C14 Laves phase KAu2 (P63/mmc) (structure optimized with r2SCAN) was studied in r2SCAN, where its mean Fermi velocity equals 9.81 ×10⁵ m/s.
Within LAK, Sc3P (Pnma) (after r2SCAN structural relaxation, unit cell with c < a < b) is found to have a mean Fermi velocity of 1.72 ×10⁵ m/s.
Within r2SCAN, LaIrAs (I41md) (structure optimized with r2SCAN) is found to have a mean Fermi velocity of 4.13 ×10⁵ m/s.
YCuAl (P-62m) (structure optimized with r2SCAN) was studied in r2SCAN, where its mean Fermi velocity equals 4.49 ×10⁵ m/s.
TaNiAs (Pnma) (relaxed using the r2SCAN functional, b the shortest axis and c the longest) was studied in PBEsol, where its mean Fermi velocity equals 4.70 ×10⁵ m/s.
La3Sn7 (Cmmm) (r²SCAN geometry, a < c < b setting) was studied in PBEsol, where its mean Fermi velocity equals 5.51 ×10⁵ m/s.
YPdZn (P-62m) (structure optimized with r2SCAN) was studied in PBEsol, where its mean Fermi velocity equals 3.94 ×10⁵ m/s.
ScCd3 (P63/mmc) (structure optimized with r2SCAN) was studied in HSE06, where its mean Fermi velocity equals 6.87 ×10⁵ m/s.
ScOs2 (P63/mmc) (structure optimized with r2SCAN) was studied in r2SCAN, where its mean Fermi velocity equals 3.69 ×10⁵ m/s.
Within PBEsol, TlCu2Se2 (I4/mmm) (structure optimized with r2SCAN) is found to have a mean Fermi velocity of 4.38 ×10⁵ m/s.
Within HSE06, La2MgCu2 (P4/mbm) (structure optimized with r2SCAN) is found to have a mean Fermi velocity of 3.92 ×10⁵ m/s.
Zr3Al4C6 (R-3m) (structure optimized with r2SCAN) was studied in HSE06, where its mean Fermi velocity equals 5.63 ×10⁵ m/s.